Calculated properties

With r2SCAN on r2SCAN+rVV10 geometries, we obtain for a vacuum-separated ZrO2 (-111) slab containing 6 cation layers and constructed from the monoclinic structure (space group P21/c) (bare, doped with 1 Nb for Zr and 1 N for O per 44 Å² cell, dopants in the middle layers) (remark: not checked against measurements) a ΔE_sol for host + monoclinic NbON → Nb-doped host + monoclinic ZrO2 of 0.532 eV per Nb and an unsigned change in vacuum-level step relative to the undoped film of 0.06 eV.